Q: What does DFT-PBEsol give for MgZnO2 (P3m1)?
A: The static dielectric constant κ is 7.6.

Task: estimate the DFT-PBE result for CrWN2 (P6_3/mmc) (remark: doubtful).
Answer: average volume per atom 9.4 A^3/atom

Task: estimate the DFT-PBEsol result for cubic perovskite BaNbO3 (remark: doubtful: two programs disagree under PBEsol).
Answer: bulk modulus B 187 GPa

Q: What does DFT (LDA) give for ScIn2GaO6 (R3) (-1% biaxial strain in the (0001) plane)?
A: The average volume per atom is 11.3 A^3/atom.

Task: estimate the DFT (LDA) result for TiMo3S4Se4 (Pmm2) (+3% biaxial strain in the (010) plane) (remark: doubtful: the average over energy may be far from the value at the Fermi level itself, and can even change the other way).
Answer: electronic DOS in a window of about ±0.4 eV centered on the Fermi energy 0.344 states/eV per atom

Task: estimate the PBE+D3(BJ) result for WMo3S8 (Cm) (uniaxial strain ε = +1% along [010]).
Answer: cell parameter a 12.10 angstrom, cell length b 3.185 angstrom, unit cell dimension c 10.90 angstrom, density 5.818 g/cm3, ⟨dNN⟩ 2.398 angstrom and shortest W–neighbor distance in the first coordination shell 2.396 angstrom

Task: estimate the DFT-PBE result for MnSiO4 (Cmmm) (remark: not the ground state).
Answer: bulk modulus B 247 GPa

Q: What does RPBE give for a nanosheet of NdLaBr4 (under an in-plane biaxial strain of +3%)?
A: The net spin moment is 0.71 μB/atom.

Q: What does DFT-PBE give for MoZrN2 (P-6m2)?
A: The lowest zone-center optical phonon frequency (negative if imaginary) is 123.9 cm^-1.

Task: estimate the DFT-PBEsol result for LaCuAl3 (I4mm).
Answer: electronic DOS in a window of about ±0.2 eV centered on the Fermi energy 0.287 states/eV per atom

Task: estimate the DFT-PBEsol result for AuIn3 (C2/m).
Answer: cell parameter a 6.179 angstrom, cell length b 3.576 angstrom, unit cell dimension c 8.829 angstrom, density 9.532 g/cm3, ⟨dNN⟩ 2.877 angstrom and lattice angle β of the conventional cell 104.8 °

Q: What does DFT (LDA) give for divanadium pentasulfide (V2S5) (Cmmm) (relaxed from P2/m)?
A: The net spin moment is 0.10 μB/atom.

Task: estimate the DFT (r2SCAN) result for KLaHf2O6 (Amm2).
Answer: density 7.546 g/cm3, ⟨dNN⟩ 2.191 angstrom, cell parameter a 8.269 angstrom, cell length b 5.785 angstrom, unit cell dimension c 5.805 angstrom and avg. 1NN shell distance (La site) 2.626 angstrom

Q: What does DFT (r2SCAN) give for MoPAs (Cm) (uniaxial strain ε = +1.6% along [100])?
A: The cell parameter a is 8.939 angstrom, the cell length b is 3.241 angstrom, the unit cell dimension c is 7.631 angstrom, the density is 6.998 g/cm3, the ⟨dNN⟩ is 2.469 angstrom and the shortest Mo–neighbor distance in the first coordination shell is 2.482 angstrom.

Q: What does DFT (r2SCAN) give for Ru2Ge (P6_3/mmc) (at 4.5 GPa)?
A: The cell parameter a is 4.279 angstrom, the unit cell dimension c is 5.210 angstrom, the density is 11.04 g/cm3, the ⟨dNN⟩ is 2.516 angstrom and the avg. 1NN shell distance (Ru site) is 2.724 angstrom.

Q: What does EAM (force field) give for WMo (Cmme) (at 12 GPa) (remark: without LO-TO splitting)?
A: The highest Γ-point phonon frequency is 288 cm^-1.

Task: estimate the DFT-PBE result for Nb2MnFe (P4/mmm).
Answer: net spin moment 0.21 μB/atom

Q: What does SevenNet-l3i5 (machine-learned potential) give for In4GaP4As (Cm) ((001) in-plane biaxial strain of +2%)?
A: The average volume per atom is 26.5 A^3/atom.

Q: What does DFT-PBEsol give for RuPtAgAl (P-43m)?
A: The electronic DOS in a window of about ±0.4 eV centered on the Fermi energy is 0.804 states/eV per atom, the spin polarization near the Fermi level is -8.33 % and the energy relative to the F-43m ordering is 6.363 meV per atom.

Q: What does LAK give for YSc2AlN4 (I4/mmm) (uniaxial strain ε = +1% along [100])?
A: The theoretical minimum direct band gap is 0.955 eV.

Q: What does DFT-PBE give for platinum diphosphide (PtP2) (C2/c)?
A: The density is 8.309 g/cm3, the ⟨dNN⟩ is 2.272 angstrom, the cell parameter a is 7.045 angstrom, the cell length b is 5.861 angstrom, the unit cell dimension c is 5.860 angstrom and the lattice angle β of the conventional cell is 121.9 °.
Experimentally, PtP2 (Pa-3) has a density of 9.01 g/cm³ (298 K).

Task: estimate the DFT-PBE result for Ga2Al3BN6 (Cm).
Answer: orientationally averaged effective hole mass (harmonic average) 0.693 mₑ

Q: What does MS2 give for sulphur (S) (C2/m)?
A: The theoretical band gap is 0.00 eV.
In the lab, S (Fddd) shows a band gap of 2.65 eV (direct).

Task: estimate the DFT-PBE result for MgSn5O6 (Cm) (uniaxial strain ε = +2.4% along [010]).
Answer: theoretical minimum direct band gap 1.722 eV